Simulation summary

Task: estimate the PBEsol result for kesterite Ag₂ZnSiS₄.
Answer: conduction-band effective mass 0.19 mₑ

Q: What does PBEsol+D3 give for tetragonal Ba₂MgF₆ in I4/mmm (remark: doubtful)?
A: The conduction-band effective mass is 0.64 mₑ.

Q: What does sX-LDA give for Br3F in Cmc21?
A: The conduction-band effective mass is 0.65 mₑ.

Q: What does HLE17 give for trigonal MgTlO₆I in P312?
A: The conduction-band effective mass is 0.26 mₑ.